DFT results

Formula & Space group & Case & Theory & Remark & E_surf [J m⁻²] \\
\hline
LiCaLu₃₁O₄₆(111̄) surface & P1, No. 1 & - & r²SCAN & may be polar & 1.08 \\
AcCoAl(100) surface & C2/m, No. 12 & spin-unpolarized & r²SCAN & - & 0.67 \\
Mg₂InPN₄(103) surface & I4̄2m, No. 121 & - & r²SCAN+rVV10 & - & 2.38 \\
NbTe₂Se₂(011) surface & C2/c, No. 15 & - & r²SCAN+rVV10 & - & 0.19 \\
ordered Hf₀.₅Ti₀.₅N(101̄1) surface & P6₃/mmc, No. 194 & - & r²SCAN & - & 2.17 \\
SiSe₂(100) surface & I4̄3m, No. 217 & - & r²SCAN & - & 0.41 \\
Hg2SnSe4 & I-4 & (103) surface & r²SCAN+rVV10 & - & 0.49 \\
La₃Mg₃Ni₂Ga(213̄1) surface & P6̄2m, No. 189 & spin-unpolarized & GGA-PBEsol & - & 1.04 \\